First-principles data

Formula	Symmetry	System	Theory	Remark	Result
tetragonal FeIr2Mg3	P4/mmm	-	LDA	not the ground state	magnetization M 0.46 μ_B/atom
trigonal Ba2CdO3	P-3m1	-	mBEEF	-	cell volume per atom 18.4 Å³/atom
LiAsN2	I-42d	-	vdW-DF-cx	-	cell volume per atom 11.3 Å³/atom
orthorhombic elemental nitrogen	Immm	-	PBEsol on HSE06 bands+SOC	doubtful	electron mobility (directional average, 300 K) 10.01 cm2/V·s
monoclinic HgAlTlSnBr4	Cm	-	r2SCAN	doubtful: it includes the strain energy of another functional's geometry	heat of formation -0.69 eV per atom
tetragonal Mg3Y2Hf	P4/mmm	-	PBEsol	-	ρλ perpendicular to the c-axis 21.52 10⁻¹⁶ Ω m²; product of resistivity and electron mean free path along the c direction 17.91 10⁻¹⁶ Ω m²; isotropic Poisson ratio (VRH) 0.300
RhCo3Al4	P4/mmm	-	PET-OMat-S (machine-learned potential)	-	heat of formation -0.72 eV per atom
rhombohedral Ca2BiBr	R-3m	-	r2SCAN	without LO-TO splitting	highest phonon wavenumber at q = 0 (without LO–TO splitting) 200 cm⁻¹
hexagonal V2CIn	P63/mmc	-	HSE06	without LO-TO splitting	highest phonon wavenumber at q = 0 (without LO–TO splitting) 683 cm⁻¹
Sr2Fe3O5	Cmmm	on the lattice of Sr2Cu3O5	PBEsol	-	magnetization M 0.94 μ_B/atom
tetragonal K2FeGeTe4	I-42m	+1% axial strain along [001] at fixed cross-section	WC	-	magnetization M 0.50 μ_B/atom
monoclinic Mg6SSe2Te3	Pm	+2.4% biaxial (100) strain at constant perpendicular cell length	HSE06	-	theoretical VBM–CBM gap 2.72 eV
monoclinic LaHTe2	P21/m	-	r2SCAN	-	mean first-shell distance at the Te site 2.924 Å
trigonal MgYPt2Al2	P-3m1	-	rev-vdW-DF2	doubtful: it includes the strain energy of another functional's geometry	heat of formation -0.96 eV per atom
tetragonal RuSn2	I4/mcm	(110) biaxial strain, ε = +2%	PBEsol	-	lowest zone-center optical phonon frequency (negative if imaginary) 72.35 cm⁻¹
BaCaIn2Al2Te8	P422	-2% biaxial strain in the (001) plane	PBEsol	doubtful	average ε∞ 9.834; mean long-wavelength refractive index 3.136
Ti2VAu	P42/mmc	-	PET-MAD-S 1.6 (machine-learned potential)	-	B0 146 GPa
rhombohedral GeSn9	R3m	+3% biaxial (0001) strain at constant perpendicular cell length	HSE06	-	theoretical VBM–CBM gap 0.00 eV
BeCdSi2As4	I-4	-	mBJ	-	theoretical VBM–CBM gap 1.65 eV
Ca8AgPd3	P422	-	MACE-MPA-0 (machine-learned potential)	-	heat of formation -0.47 eV per atom
BeIn2SnAs2P2	C2	at 2 GPa	LDA	-	theoretical smallest direct gap 0.617 eV
monoclinic plumbic chloride	C2/c	under an applied pressure of 4.5 GPa	mBJ	-	theoretical VBM–CBM gap 2.17 eV
B2 MnPd	Pm-3m	(110) biaxial strain, ε = +1%	PET-OMat-S (machine-learned potential)	not the ground state	lowest zone-center optical phonon frequency (negative if imaginary) 181.0 cm⁻¹
CaBr2Cl2	P-1	-	PET-MAD-S 1.6 (machine-learned potential)	-	cell volume per atom 29.5 Å³/atom